crystal & case & functional & remark & result \\
\hline
hydroxylated α-cristobalite SiO2(101) (single silanols, 4.9 OH/nm²) & band of the O-H stretch of OH bonded to Si (one mode per cell) at the reacting site after the step O-HfCl3* + H2 → O-HfHCl2* + HCl (earlier: HfCl4 binds at O-H and loses Cl as HCl), cell area 1.6 nm² & PBEsol & not checked against measurements; the product may have lower forms; rough, from few k-points & infrared intensity (per cell, summed over both in-plane directions) 800 km/mol \\
bare Si(001) slab with the (2×1) reconstruction & band of the symmetric Si-C stretch of C bonded to four Si (mixed with the motion of the slab's own bonds; skeletal bend at C bonded to four Si; one mode per cell) at the reacting site after the step SiH2Cl2(g) → SiHCl2* + H* (at the two atoms of one dimer (bare Si and bare C)), cell area 2.4 nm² & PBEsol & not checked against measurements; the product may have lower forms & infrared intensity (per cell, field normal to the surface) 0.0 km/mol \\